formula	space group	system	theory	remark	specific surface energy [J m⁻²]	observed
SiO2	I4_1/amd	(1 0 0)-oriented surface, 5.3 Å slab	DFT (PBEsol)	doubtful: it includes the strain energy of another functional's geometry	1.33	SiO2 (amorphous): mean surface energy = 0.26 J/m² (siloxane (Si-O-Si) surface)
CuZnS2	Pmc2_1	(0 1 0)-oriented surface, 13.0 Å slab	DFT (PBE)	-	0.39	-
WGeSi	I4mm	(100) surface, 4.9 Å film	optB86b-vdW	doubtful: it includes the strain energy of another functional's geometry	2.39	-
fcc Al	-	(0 0 1)-oriented surface, 8.1 Å slab	RPBE	-	0.91	Al (Fm-3m): mean surface energy = 0.98 J/m²
Ag3PS4	Pmn2_1	(1 0 0)-oriented surface, 7.5 Å slab	PBE+D3(BJ)	doubtful: it includes the strain energy of another functional's geometry	0.46	-
CSi3	P3m1	(11-20) surface, 5.1 Å film	DFT (PBE)	doubtful: it includes the strain energy of another functional's geometry	0.88	-
TaReSi4	C2/m	(1 1 0)-oriented surface, 9.0 Å slab	DFT (PBE)	-	1.82	-
MoGeSi	I4mm	(1 0 0)-oriented surface, 6.6 Å slab	DFT (PBE)	-	2.24	-
MgZn2O3	C2/m	(1 0 0)-oriented surface, 13.4 Å slab	SevenNet-l3i5 (machine-learned potential)	-	1.57	-
GeSiO4	Cmmm	(0 1 0)-oriented surface, 6.1 Å slab	DFT (r2SCAN)	-	1.00	-
PtCoO2	R-3m	(11-20) surface, 7.0 Å film	DFT (PBEsol)	-	1.88	-
Al2PSb	R3m	(11-20)-oriented surface, 10.3 Å slab	WC	doubtful: it includes the strain energy of another functional's geometry	0.66	-
SrRu2As2	I4/mmm	(100) surface, 8.3 Å film	DFT (PBE)	doubtful: it includes the strain energy of another functional's geometry	1.34	-
Cu3Sn	Pmmn	(1 0 0)-oriented surface, 4.3 Å slab	DFT (r2SCAN)	doubtful: it includes the strain energy of another functional's geometry	1.06	-
NaNO2	Imm2	(0 1 0)-oriented surface, 8.1 Å slab	PET-MAD-S 1.6 (machine-learned potential)	-	0.43	-
Hg3ZnSe2Te2	Cm	(010) surface, 10.9 Å film	DFT (PBEsol)	-	0.19	-